Simulation summary

compound, case, theory, remark, result
CF₃ adsorbed on the clean m-HfO₂(1̄11) surface, "undissociated, 0.76 molecules/nm²", r2SCAN+rVV10, -, shortest bond from adsorbate F to surface Hf 2.42 Å; shortest bond from adsorbate C to surface O 1.28 Å; largest change in C-F bond length on adsorption 0.116 Å
cyclo-CCCHCHCHCH adsorbed on Ir(100), -, r2SCAN+rVV10//rev-vdW-DF2, the same calculation in rev-vdW-DF2 missed its lab check, formation energy (against CH4(g) and H2(g)) 5.51 eV
"SiH₃N(CH₃)₂(ads) → SiH₂N(CH₃)₂(ads) + H(ads) on WSi₂(112) (tetragonal, Si termination, F precoverage 14.5 nm⁻²)", in-plane cell area 1.24 nm², optB88-vdW//rev-vdW-DF2, "the same calculation in rev-vdW-DF2 missed its lab check on clean surfaces' barriers; the surface itself rearranges; the layer rearranges into a higher form than its reference, and a lower one may exist; the layer has a lower arrangement that the search missed; may include a further rebuilding of the surface", activation barrier from the adsorbed reactant 1.14 eV
"HNMe2 adsorbed on AlN(10-10), with one NH2 on each top Al and one H on each top N", "undissociated, 1.08 molecules/nm²", ωB97M-V//r2SCAN+rVV10, not checked against measurements, adsorption energy (negative if bound) -0.50 eV